HfTaCN (P3m1), (11-20) surface, 6.2 Å film | r2SCAN+D3(BJ) | E_vac − EF 3.91 eV
Al5CoCuNiPt2 (Amm2, no. 38) | PBEsol | magnetization M 0.03 μB/atom